Task: estimate the HSE06 result for a Ga-site vacancy in defect chalcopyrite ZnGa<sub>2</sub>Se<sub>4</sub> (I-4) (on the 2b lattice site at 0, 0, 0.5) (remark: further charges may be stable).
Answer: ε(2+/3+) − E<sub>v</sub> 0.22 eV, E<sub>c</sub> − ε(2+/3+) 2.29 eV, ε(+/2+) − E<sub>v</sub> 0.51 eV, E<sub>c</sub> − ε(+/2+) 2.01 eV, ε(-/+) − E<sub>v</sub> 1.06 eV and E<sub>c</sub> − ε(-/+) 1.46 eV